First-principles data

We ran PBEsol on NiW (P4/mmm) (+3.6% shear strain between [100] and [001]) and found that its mean nearest-neighbour (NN) spacing is 2.596 angstrom, its minimum distance from Ni to its nearest neighbors is 2.596 angstrom and its distance from Ni to its farthest first-shell neighbor is 2.663 angstrom.

We ran PBEsol on tetragonal PbGeO2Te (I4mm) (at the lattice parameters of PbSnO2Te) and found that its mean nearest-neighbour (NN) spacing is 2.404 angstrom and its mean Ge-site bond distance (CN = 4) is 2.066 angstrom.

We ran PBEsol on LiAsF6 (R-3) (-3% uniaxial strain along [11-20], other dimensions held) and found that its mean nearest-neighbour (NN) spacing is 1.799 angstrom, its minimum distance from As to its nearest neighbors is 1.769 angstrom and its distance from As to its farthest first-shell neighbor is 1.771 angstrom.

When TaNbAsP (Imm2) (+2.25% shear strain between [001] and [010]) is calculated with PBEsol, the mean nearest-neighbour (NN) spacing is 2.535 angstrom, the minimum distance from Nb to its nearest neighbors is 2.511 angstrom and the distance from Nb to its farthest first-shell neighbor is 2.591 angstrom.

When MoZrN2 (P4/mmm) (on the lattice of HfZrN2) is calculated with PBE, the mean nearest-neighbour (NN) spacing is 2.285 angstrom and the mean Mo-site bond distance (CN = 6) is 2.286 angstrom.

We ran PBEsol on tetragonal CrMoC (I-4m2) (at the lattice parameters of WMoC) and found that its mean nearest-neighbour (NN) spacing is 1.973 angstrom and its mean Cr-site bond distance (CN = 3) is 2.074 angstrom.

We ran PBEsol on tetragonal PtCu3 (P4/mmm) (at the lattice parameters of CoCu3) and found that its mean nearest-neighbour (NN) spacing is 2.459 angstrom and its mean Pt-site bond distance (CN = 12) is 2.563 angstrom.

We ran r2SCAN on Sr4CuCoN4 (C2/m) (+1% biaxial strain in the (001) plane, other dimensions held) and found that its mean nearest-neighbour (NN) spacing is 2.098 angstrom, its minimum distance from Co to its nearest neighbors is 1.672 angstrom and its distance from Co to its farthest first-shell neighbor is 1.672 angstrom.

When hexagonal Ru5Pt3 (P-6m2) (under biaxial strain of +2% in the (0001) plane, other dimensions fixed) is calculated with r2SCAN, the mean nearest-neighbour (NN) spacing is 2.678 angstrom, the minimum distance from Ru to its nearest neighbors is 2.610 angstrom and the distance from Ru to its farthest first-shell neighbor is 2.780 angstrom.

When hexagonal MoVS4 (P-6m2) (under biaxial strain of -3.6% in the (0001) plane, other dimensions fixed) is calculated with PBE+D3(BJ), the mean nearest-neighbour (NN) spacing is 2.342 angstrom, the minimum distance from S to its nearest neighbors is 2.310 angstrom and the distance from S to its farthest first-shell neighbor is 2.374 angstrom.

We ran PBEsol on rock-salt YAs (at the lattice parameters of YP) and found that its mean nearest-neighbour (NN) spacing is 2.801 angstrom and its mean As-site bond distance (CN = 6) is 2.801 angstrom.

When orthorhombic Ta3NbO10 (Pmm2) (under biaxial strain of +2% in the (100) plane, other dimensions fixed) is calculated with PBE, the mean nearest-neighbour (NN) spacing is 1.947 angstrom, the minimum distance from Nb to its nearest neighbors is 1.893 angstrom and the distance from Nb to its farthest first-shell neighbor is 2.308 angstrom.

We ran r2SCAN on a two-dimensional structure of Hf4ZrSe10 (biaxial in-plane strain ε = +2.4%) and found that its mean nearest-neighbour (NN) spacing is 2.690 angstrom, its thickness t measured between outermost atomic centres is 3.034 angstrom, its minimum distance from Hf to its nearest neighbors is 2.687 angstrom and its distance from Hf to its farthest first-shell neighbor is 2.693 angstrom.

We ran PBEsol on cubic perovskite BiAlO3 (at the lattice parameters of BiFeO3) and found that its mean nearest-neighbour (NN) spacing is 2.058 angstrom and its mean Al-site bond distance (CN = 6) is 1.901 angstrom.

We ran PBE+D3(BJ) on monoclinic W2Mo2Se3Te5 (Pm) (ε = +1.5% along [010], all other strain components zero) and found that its mean nearest-neighbour (NN) spacing is 2.661 angstrom, its minimum distance from Se to its nearest neighbors is 2.535 angstrom and its distance from Se to its farthest first-shell neighbor is 2.674 angstrom.

When cubic VN (Fm-3m) (at the lattice parameters of NbN) is calculated with PBE, the mean nearest-neighbour (NN) spacing is 2.205 angstrom and the mean V-site bond distance (CN = 6) is 2.205 angstrom.

We ran PBEsol on tetragonal BaSrSbCl (P4/mmm) (at the lattice parameters of BaSrAsCl) and found that its mean nearest-neighbour (NN) spacing is 3.154 angstrom and its mean Sb-site bond distance (CN = 6) is 3.159 angstrom.

We ran r2SCAN on cubic Bi2Sn2O7 (Fd-3m) (at the lattice parameters of Bi2Ru2O7) and found that its mean nearest-neighbour (NN) spacing is 2.070 angstrom and its mean Sn-site bond distance (CN = 6) is 2.011 angstrom.

When monoclinic Ge5SiN8 (Pm) (+2.4% [010]/[001] shear strain) is calculated with PBE, the mean nearest-neighbour (NN) spacing is 1.818 angstrom, the minimum distance from Si to its nearest neighbors is 1.748 angstrom and the distance from Si to its farthest first-shell neighbor is 1.797 angstrom.

We ran PBEsol on trigonal Cd2STe (P3m1) (under biaxial strain of +4.5% in the (0001) plane, other dimensions fixed) and found that its mean nearest-neighbour (NN) spacing is 2.658 angstrom, its minimum distance from Cd to its nearest neighbors is 2.558 angstrom and its distance from Cd to its farthest first-shell neighbor is 2.860 angstrom.

We ran PBEsol on GeSi5C6 (P3m1) (on the lattice of SnSi5C6) and found that its mean nearest-neighbour (NN) spacing is 1.932 angstrom and its mean Ge-site bond distance (CN = 4) is 1.979 angstrom.

When B2 AgMg (at the lattice parameters of AgCd) is calculated with PBE, the mean nearest-neighbour (NN) spacing is 2.938 angstrom and the mean Mg-site bond distance (CN = 8) is 2.938 angstrom.

We ran PBEsol on monoclinic CuAlSb2P2 (C2) (at the lattice parameters of CuAlAs2P2) and found that its mean nearest-neighbour (NN) spacing is 2.352 angstrom and its mean Sb-site bond distance (CN = 4) is 2.567 angstrom.

We ran PBE on SiO2 (P6222) (+1.6% biaxial strain in the (10-10) plane, other dimensions held) and found that its mean nearest-neighbour (NN) spacing is 1.635 angstrom, its minimum distance from Si to its nearest neighbors is 1.634 angstrom and its distance from Si to its farthest first-shell neighbor is 1.638 angstrom.

We ran PBE on a two-dimensional structure of BiAs3Se2Te4 (at the lattice parameters of BiSb3Se2Te4) and found that its mean nearest-neighbour (NN) spacing is 2.742 angstrom, its thickness t measured between outermost atomic centres is 6.827 angstrom and its mean As-site bond distance (CN = 6) is 2.951 angstrom.

We ran PBE on tetragonal SrCaHf2O6 (I-42m) (at the lattice parameters of SrCaTi2O6) and found that its mean nearest-neighbour (NN) spacing is 2.076 angstrom and its mean Hf-site bond distance (CN = 6) is 2.006 angstrom.

When orthorhombic TaNb2C3 (Immm) (ε = -2.25% along [001], all other strain components zero) is calculated with r2SCAN, the mean nearest-neighbour (NN) spacing is 2.209 angstrom, the minimum distance from Ta to its nearest neighbors is 2.199 angstrom and the distance from Ta to its farthest first-shell neighbor is 2.239 angstrom.

When rhombohedral PbBi6Te10 (R-3m) (under biaxial strain of -2.25% in the (0001) plane, other dimensions fixed) is calculated with PBE+D3(BJ), the mean nearest-neighbour (NN) spacing is 3.081 angstrom, the minimum distance from Te to its nearest neighbors is 3.036 angstrom and the distance from Te to its farthest first-shell neighbor is 3.204 angstrom.

When tetragonal Sr2GaSbO6 (P4/mmm) (at the lattice parameters of Ba2GaSbO6) is calculated with PBE, the mean nearest-neighbour (NN) spacing is 2.160 angstrom and the mean Sr-site bond distance (CN = 12) is 2.908 angstrom.

When a sheet of Sc2Se2Te is calculated with PBEsol, the mean nearest-neighbour (NN) spacing is 2.678 angstrom, the thickness t measured between outermost atomic centres is 6.440 angstrom, the cell length a is 3.934 angstrom and the mean Sc-site bond distance (CN = 6) is 2.799 angstrom.

When orthorhombic Nb2AsP (Imm2) (+1.5% [010]/[100] shear strain) is calculated with PBEsol, the mean nearest-neighbour (NN) spacing is 2.533 angstrom, the minimum distance from As to its nearest neighbors is 2.571 angstrom and the distance from As to its farthest first-shell neighbor is 2.604 angstrom.

When hexagonal Ag2AlSn (P-6m2) is calculated with PBEsol (remark: doubtful), the mean nearest-neighbour (NN) spacing is 2.708 angstrom and the lattice parameter c is 5.528 angstrom.